Computed values

| formula | space group | functional | remark | result |
|---|---|---|---|---|
| RbHgAlF6 | No. 149 | GGA-PBEsol | doubtful | m_h* (harmonic average over directions) 5.705 m_0 |
| NaLi3Be2Te2S2 | Cm | HISS | doubtful | m_h* (harmonic average over directions) 0.561 m_0 |
| LiZnH3 | No. 167 | vdW-DF2 | - | m_h* (harmonic average over directions) 2.051 m_0; polycrystalline shear modulus in the Voigt-Reuss-Hill approximation 14.02 GPa; Young's modulus E in the Hill approximation 34.97 GPa; maximum phonon frequency at Γ (simulation cell) 1633 cm^-1; Poisson's ratio (Voigt–Reuss–Hill average) 0.247; longitudinal sound speed in the polycrystalline material 4.213 km/s |
| aluminum orthoniobate (AlNbO4) | No. 30 | TASK | - | m_h* (harmonic average over directions) 2.022 m_0 |
| RbMgScCl6 | No. 149 | GGA-PBEsol | doubtful | m_h* (harmonic average over directions) 2.986 m_0 |
| ordered InBr2.5Cl0.5 | No. 1 | rVV10 | - | m_h* (harmonic average over directions) 1.535 m_0; polycrystalline shear modulus in the Voigt-Reuss-Hill approximation 8.20 GPa; Young's modulus E in the Hill approximation 21.15 GPa; maximum phonon frequency at Γ (simulation cell) 230.8 cm^-1; mixing enthalpy with respect to C2/m InCl3 and C2/m InBr3 1.426 meV/atom; Poisson's ratio (Voigt–Reuss–Hill average) 0.289 |
| CSbO3 | No. 166 | MS-B86bl | doubtful | m_h* (harmonic average over directions) 1.037 m_0 |
| RbZnSbI6 | No. 149 | SCAN+rVV10 | doubtful | m_h* (harmonic average over directions) 2.859 m_0 |
| Ge3H12GaN | No. 160 | r2SCAN+D3(BJ) | doubtful | m_h* (harmonic average over directions) 1.865 m_0 |
| LiK2AgO2 | I4/mmm | v2-sregTM | - | m_h* (harmonic average over directions) 1.982 m_0 |
| ordered NaAl0.5Ga0.5S1.5Te0.5 | No. 1 | r²SCAN | doubtful | m_h* (harmonic average over directions) 0.711 m_0 |
| Mg3CdHg2Te6 | No. 12 | HSE | doubtful | m_h* (harmonic average over directions) 0.596 m_0 |
| ordered In0.8Al0.2N | No. 119 | r²SCAN | - | m_h* (harmonic average over directions) 0.152 m_0 |
| BaSrMgMoO6 | No. 216 | MS0 | doubtful | m_h* (harmonic average over directions) 1.472 m_0 |
| Ti2Pt2InBi | No. 122 | r²SCAN | - | m_h* (harmonic average over directions) 0.707 m_0; maximum phonon frequency at Γ (simulation cell) 250.4 cm^-1 |
| zinc silicon nitride (ZnSiN2) | No. 160 | TASK | - | m_h* (harmonic average over directions) 0.764 m_0 |
| SrTeF6 | C2/m | GGA-PBEsol | doubtful | m_h* (harmonic average over directions) 1.152 m_0 |
| ordered NaGaSe1.5Te0.5 | No. 5 | GGA-PBEsol | - | m_h* (harmonic average over directions) 0.427 m_0; polycrystalline shear modulus in the Voigt-Reuss-Hill approximation 6.59 GPa; Young's modulus E in the Hill approximation 18.28 GPa; Poisson's ratio (Voigt–Reuss–Hill average) 0.386; longitudinal sound speed in the polycrystalline material 2.935 km/s |
| Mg2TaN3 | No. 15 | GGA-PBEsol | - | m_h* (harmonic average over directions) 0.594 m_0; polycrystalline shear modulus in the Voigt-Reuss-Hill approximation 73.09 GPa; Young's modulus E in the Hill approximation 189.2 GPa; Poisson's ratio (Voigt–Reuss–Hill average) 0.295; longitudinal sound speed in the polycrystalline material 6.384 km/s; speed of sound (shear waves, polycrystal) 3.445 km/s |
| AuAlSe2 | No. 122 | TASK | - | m_h* (harmonic average over directions) 0.479 m_0 |
| magnesium gallium selenide (MgGa2Se4) | No. 227 | SCAN | doubtful | m_h* (harmonic average over directions) 0.663 m_0 |
| RbRhTe2 | No. 164 | GGA-PBEsol | - | m_h* (harmonic average over directions) 0.574 m_0; polycrystalline shear modulus in the Voigt-Reuss-Hill approximation 25.04 GPa; Young's modulus E in the Hill approximation 63.65 GPa; single-crystal elastic constant C11 93.40 GPa; single-crystal elastic constant C12 33.66 GPa |
| NaLi4NBr2 | R-3m | r²SCAN | - | m_h* (harmonic average over directions) 1.129 m_0 |
| BSiPN4 | No. 146 | PBEsol+D3(BJ) | - | m_h* (harmonic average over directions) 1.138 m_0 |
| ordered Sn0.25Ge0.75Se0.25Te0.75 | No. 6 | rVV10 | - | m_h* (harmonic average over directions) 0.267 m_0; polycrystalline shear modulus in the Voigt-Reuss-Hill approximation 12.00 GPa; Young's modulus E in the Hill approximation 30.87 GPa; Poisson's ratio (Voigt–Reuss–Hill average) 0.286 |
| SrCaNBr | No. 164 | LDA | - | m_h* (harmonic average over directions) 3.425 m_0; polycrystalline shear modulus in the Voigt-Reuss-Hill approximation 38.27 GPa; Young's modulus E in the Hill approximation 95.56 GPa; single-crystal elastic constant C11 119.7 GPa; single-crystal elastic constant C12 40.52 GPa |
| Ba4H4At3Br | I4mm | GGA-PBEsol | - | m_h* (harmonic average over directions) 0.612 m_0; polycrystalline shear modulus in the Voigt-Reuss-Hill approximation 14.42 GPa; Young's modulus E in the Hill approximation 36.30 GPa; single-crystal elastic constant C11 57.73 GPa; single-crystal elastic constant C12 14.75 GPa |
| ZrSnPtS6 | No. 156 | GLLB-SC | - | m_h* (harmonic average over directions) 1.688 m_0 |
| PbSn2ZnSe2S2 | No. 8 | HSE | - | m_h* (harmonic average over directions) 0.354 m_0; maximum phonon frequency at Γ (simulation cell) 265.1 cm^-1; mixing enthalpy with respect to Cm PbSn2ZnS4 and Cm PbSn2ZnSe4 6.084 meV/atom |
| ordered Mg0.5Zn0.5Se0.75Te0.25 | No. 8 | r²SCAN | doubtful | m_h* (harmonic average over directions) 0.467 m_0 |
| ordered Cs0.25Rb0.25Li0.5I | No. 44 | r²SCAN | doubtful | m_h* (harmonic average over directions) 0.993 m_0 |
| calcium metatantalate (CaTa2O6) | No. 123 | GGA-PBEsol | doubtful | m_h* (harmonic average over directions) 1.462 m_0 |